At the GGA-PBE level, tetragonal RuFe<sub>2</sub>Pd (P4/mmm, No. 123) (remark: doubtful) shows a density of states within about 0.4 eV of the Fermi level of 1.232 states/eV per atom and a largest spin moment on one atom of 2.873 μB.
At the vdW-DF-C09 level, trigonal ordered W<sub>0.375</sub>Mo<sub>0.625</sub>N (P-3m1, No. 164) (P = 3 GPa) shows a density of states within about 0.4 eV of the Fermi level of 0.376 states/eV per atom.
According to r²SCAN, Ta10Ge3Si3 (Fmm2) (-1% uniaxial strain along [100]) has a density of states within about 0.4 eV of the Fermi level of 0.347 states/eV per atom, an energy relative to the unstrained cell of 1.578 meV/atom and a uniaxial stress, positive in tension of -3.095 GPa.
At the GGA-PBEsol level, hexagonal Au<sub>2</sub>CuSn<sub>3</sub> (P6<sub>3</sub>/mcm, No. 193) ((0001) plane strained biaxially by +3%, remaining dimensions unchanged) shows a density of states within about 0.4 eV of the Fermi level of 0.379 states/eV per atom, an energy relative to the unstrained cell of 21.81 meV/atom and a mean in-plane stress, positive in tension of 5.230 GPa.
According to r²SCAN, trigonal ordered TaS<sub>0.25</sub>Se<sub>1.75</sub> (P3m1, No. 156) (remark: doubtful) has a density of states within about 0.4 eV of the Fermi level of 0.614 states/eV per atom.
According to PBE+D3(BJ), trigonal Mo₃ReS₅Se₃ (#156) (uniaxially strained by +2% along [1-100]) has a density of states within about 0.4 eV of the Fermi level of 0.241 states/eV per atom, a spin polarisation near the Fermi level of 17.62 %, a largest spin moment on one atom of 0.338 μB, an energy relative to the unstrained cell of 3.136 meV/atom and a uniaxial stress, positive in tension of 2.733 GPa.
According to GGA-PBEsol, monoclinic PtPdAu<sub>2</sub> (P2/m, No. 10) (+0.75% axial strain in the [100] direction) (remark: doubtful: the average over energy may be far from the value at the Fermi level itself, and can even change the other way) has a density of states within about 0.4 eV of the Fermi level of 0.651 states/eV per atom.
According to GGA-PBE, hexagonal ZrCo<sub>6</sub>Ge<sub>6</sub> (P6/mmm, No. 191) (under biaxial strain of +1.5% in the (0001) plane) has a density of states within about 0.4 eV of the Fermi level of 0.778 states/eV per atom, an energy relative to the unstrained cell of 5.286 meV/atom and a mean in-plane stress, positive in tension of 4.363 GPa.
According to rev-vdW-DF2, orthorhombic NbW<sub>3</sub>Te<sub>8</sub> (Pmm2, No. 25) (remark: doubtful) has a density of states within about 0.4 eV of the Fermi level of 0.313 states/eV per atom.
According to PW91, rhombohedral RuIr<sub>3</sub>O<sub>8</sub> (R-3, No. 148) (remark: doubtful) has a density of states within about 0.4 eV of the Fermi level of 0.607 states/eV per atom.
According to DFT-LDA, hexagonal SrLiSn (P6<sub>3</sub>/mmc, No. 194) (under biaxial strain of +0.5% in the (0001) plane) (remark: doubtful) has a density of states within about 0.4 eV of the Fermi level of 0.220 states/eV per atom.
At the PBE+D3(BJ) level, orthorhombic WMo₂ReSe₈ (#25) (biaxially strained by +1% in the (010) plane) shows a density of states within about 0.4 eV of the Fermi level of 0.235 states/eV per atom, an energy relative to the unstrained cell of 2.171 meV/atom and a mean in-plane stress, positive in tension of 1.841 GPa.